Simulation summary

Al(CH2CHCH2)(CH3)2 adsorbed on Al-terminated Ni2Al3(10-11)
functional: optB88-vdW//rev-vdW-DF2
remark: the same calculation in rev-vdW-DF2 missed its lab check on binding energies
harmonic free energy of adsorption at 10 Pa (200 °C): -0.86 eV
harmonic free energy of adsorption at 10 Pa (300 °C): -0.56 eV
harmonic free energy of adsorption at 10 Pa (400 °C): -0.26 eV

Al(EtCp) adsorbed on Al-terminated NiAl(100)
functional: rev-vdW-DF2
remark: this method missed its lab check on binding energies; an adsorbate's ring lies on the surface, and has nearly left its metal
harmonic free energy of adsorption at 10 Pa (200 °C): -1.18 eV
harmonic free energy of adsorption at 10 Pa (300 °C): -0.86 eV
harmonic free energy of adsorption at 10 Pa (400 °C): -0.55 eV

SiBr2(ads) on HfSi(210) (Si-term., b < c < a)
functional: r²SCAN+rVV10//rev-vdW-DF2
remark: the same calculation in rev-vdW-DF2 missed its lab check on binding energies; some starts fell apart, so it may be short-lived
harmonic free energy of adsorption at 10 Pa (200 °C): -1.77 eV
harmonic free energy of adsorption at 10 Pa (300 °C): -1.51 eV
harmonic free energy of adsorption at 10 Pa (400 °C): -1.25 eV

NiCl2 on the Ni/Si-terminated NiSi(010) surface (b < a < c setting)
functional: r²SCAN+rVV10//rev-vdW-DF2
remark: the same calculation in rev-vdW-DF2 missed its lab check on binding energies; some starts fell apart, so it may be short-lived
harmonic free energy of adsorption at 10 Pa (200 °C): -2.41 eV
harmonic free energy of adsorption at 10 Pa (300 °C): -2.14 eV
harmonic free energy of adsorption at 10 Pa (400 °C): -1.88 eV

SiH3OCH(CH3)2 adsorbed on Si/Ti-terminated C54-TiSi2(131) (axes a < b < c)
functional: optB88-vdW//rev-vdW-DF2
remark: the same calculation in rev-vdW-DF2 missed its lab check on binding energies; some starts fell apart, so it may be short-lived
harmonic free energy of adsorption at 10 Pa (200 °C): -0.51 eV
harmonic free energy of adsorption at 10 Pa (300 °C): -0.23 eV
harmonic free energy of adsorption at 10 Pa (400 °C): 0.05 eV

AlH(N(CH3)2)2 adsorbed on Al-terminated D023-ZrAl3(110)
functional: RPBE//rev-vdW-DF2
remark: the same calculation in rev-vdW-DF2 missed its lab check on binding energies
harmonic free energy of adsorption at 10 Pa (200 °C): -0.20 eV
harmonic free energy of adsorption at 10 Pa (300 °C): 0.12 eV
harmonic free energy of adsorption at 10 Pa (400 °C): 0.43 eV

Cu(dmap)2 adsorbed on Al/Cu-terminated θ-CuAl2(101), dmap: 1-dimethylamino-2-propoxide
functional: rev-vdW-DF2
remark: this method missed its lab check on binding energies; a bond is so stretched that an adsorbate may be little more than its pieces; some starts fell apart, so it may be short-lived
harmonic free energy of adsorption at 10 Pa (200 °C): -2.69 eV
harmonic free energy of adsorption at 10 Pa (300 °C): -2.40 eV
harmonic free energy of adsorption at 10 Pa (400 °C): -2.12 eV

CH3F adsorbed on Rh(100)
functional: optB88-vdW//rev-vdW-DF2
remark: the same calculation in rev-vdW-DF2 missed its lab check on binding energies
harmonic free energy of adsorption at 10 Pa (200 °C): 0.68 eV
harmonic free energy of adsorption at 10 Pa (300 °C): 0.87 eV
harmonic free energy of adsorption at 10 Pa (400 °C): 1.06 eV

CH3F/CoSi2(110) with mixed Co/Si termination
functional: rev-vdW-DF2
remark: this method missed its lab check on binding energies
harmonic free energy of adsorption at 10 Pa (200 °C): 0.75 eV
harmonic free energy of adsorption at 10 Pa (300 °C): 0.95 eV
harmonic free energy of adsorption at 10 Pa (400 °C): 1.14 eV

Al(hfac)Cl2 adsorbed on Al/Cu-terminated η2-CuAl(001) (axes b < c < a), hfac: hexafluoroacetylacetonate
functional: RPBE//rev-vdW-DF2
remark: the same calculation in rev-vdW-DF2 missed its lab check on binding energies
harmonic free energy of adsorption at 10 Pa (200 °C): 0.38 eV
harmonic free energy of adsorption at 10 Pa (300 °C): 0.69 eV
harmonic free energy of adsorption at 10 Pa (400 °C): 0.99 eV

Al(N(CH3)2)2(Me-amd) on Al/Ir-terminated IrAl(110), Me-amd: N,N'-dimethylacetamidinate
functional: optB88-vdW//rev-vdW-DF2
remark: the same calculation in rev-vdW-DF2 missed its lab check on binding energies
harmonic free energy of adsorption at 10 Pa (400 °C): -0.31 eV

Sc(Me-amd)3 adsorbed on Sc/Si-terminated ScSi(010) (axes c < a < b), Me-amd: N,N'-dimethylacetamidinate
functional: r²SCAN+rVV10//rev-vdW-DF2
remark: the same calculation in rev-vdW-DF2 missed its lab check on binding energies
harmonic free energy of adsorption at 10 Pa (200 °C): -2.32 eV
harmonic free energy of adsorption at 10 Pa (300 °C): -1.93 eV
harmonic free energy of adsorption at 10 Pa (400 °C): -1.54 eV

HfF4/HfN(100) with mixed Hf/N termination
functional: RPBE//rev-vdW-DF2
remark: the same calculation in rev-vdW-DF2 missed its lab check on binding energies
harmonic free energy of adsorption at 10 Pa (200 °C): -0.73 eV
harmonic free energy of adsorption at 10 Pa (300 °C): -0.46 eV
harmonic free energy of adsorption at 10 Pa (400 °C): -0.20 eV

CH3_ads on iridium (100)
functional: rev-vdW-DF2
remark: this method missed its lab check on binding energies
harmonic free energy of adsorption at 10 Pa (200 °C): -1.13 eV
harmonic free energy of adsorption at 10 Pa (300 °C): -0.88 eV
harmonic free energy of adsorption at 10 Pa (400 °C): -0.64 eV

CH3OH/Ti5Si3(0001) with mixed Si/Ti termination
functional: r²SCAN+rVV10//rev-vdW-DF2
remark: the same calculation in rev-vdW-DF2 missed its lab check on binding energies; run without spin, with rev-vdW-DF2's change with spin added; the program warned about an electronic state
harmonic free energy of adsorption at 10 Pa (200 °C): 0.00 eV
harmonic free energy of adsorption at 10 Pa (300 °C): 0.24 eV
harmonic free energy of adsorption at 10 Pa (400 °C): 0.47 eV